* diamond cubic Si in Fd-3m, C on Si's site next to Zn on Si's site, charge 0, spin 1, about C3v symmetry, nucleus: Si with 4 Si at 2.35 to 2.37 Å, 3.86 Å from the atom with the most spin, mean of 6 alike: DFT-HSE06 integrated spin magnetization in the atom's Voronoi volume 0.035 electrons, l = 0 projected spin population in the atom's PAW sphere 0.002 electrons, local p-channel spin population (PAW-sphere projection) 0.015 electrons, d-orbital spin population in the atom's PAW sphere 0.001 electrons
* 4H-SiC in P63mc, vacancy of Si next to interstitial F, 4H polytype, charge -1, spin 1, on the hexagonal site of Si, about Cs symmetry, nucleus: Si with 4 C at 1.82 to 1.90 Å, 1.82 Å from the atom with the most spin: r²SCAN on HSE06 geometries integrated spin magnetization in the atom's Voronoi volume 0.006 electrons